Simulation summary

r2SCAN gives K3Gd(PO4)2 [P21/m] (at 300 K) a 50% thermal conductivity accumulation frequency of 53 cm^-1 and a 90% thermal conductivity accumulation frequency of 179 cm^-1.

r2SCAN gives CuSi2P3 [Imm2, orthorhombic] (600 K) a 50% thermal conductivity accumulation frequency of 56 cm^-1 and a 90% thermal conductivity accumulation frequency of 175 cm^-1.

r²SCAN+rVV10 predicts that BaZn2Sb2 [Pnma, orthorhombic] (300 K) has a 50% thermal conductivity accumulation frequency of 40 cm^-1 and a 90% thermal conductivity accumulation frequency of 88 cm^-1.

r²SCAN+rVV10 gives Ag2CuTaTe4 [P-42m, tetragonal] (300 K) a 50% thermal conductivity accumulation frequency of 18 cm^-1 and a 90% thermal conductivity accumulation frequency of 41 cm^-1.

r²SCAN+U predicts that Co10Ge3O16 [R-3m, rhombohedral] (300 K) has a 50% thermal conductivity accumulation frequency of 82 cm^-1 and a 90% thermal conductivity accumulation frequency of 155 cm^-1.

r²SCAN+rVV10 gives TeSe3O [P1] (at 300 K) a 50% thermal conductivity accumulation frequency of 23 cm^-1 and a 90% thermal conductivity accumulation frequency of 72 cm^-1.

r2SCAN predicts that GdOCl [P4/nmm] (at 600 K) has a 50% thermal conductivity accumulation frequency of 87 cm^-1 and a 90% thermal conductivity accumulation frequency of 421 cm^-1.

r2SCAN gives alpha-GaPO4 [P3121] (at 300 K) a 50% thermal conductivity accumulation frequency of 49 cm^-1 and a 90% thermal conductivity accumulation frequency of 121 cm^-1.

r²SCAN+rVV10 gives PtGe2Te2S2 [C2/m, monoclinic] (600 K) a 50% thermal conductivity accumulation frequency of 43 cm^-1 and a 90% thermal conductivity accumulation frequency of 115 cm^-1.

r2SCAN gives alpha-CuAlCl4 (300 K) a 50% thermal conductivity accumulation frequency of 25 cm^-1 and a 90% thermal conductivity accumulation frequency of 52 cm^-1.

r²SCAN+rVV10 gives Ba2CaGa2P4 [C2/m] (at 600 K) a 50% thermal conductivity accumulation frequency of 47 cm^-1 and a 90% thermal conductivity accumulation frequency of 140 cm^-1.

r²SCAN+U gives BiMnWO6 [Cc] (at 300 K) a 50% thermal conductivity accumulation frequency of 48 cm^-1 and a 90% thermal conductivity accumulation frequency of 251 cm^-1.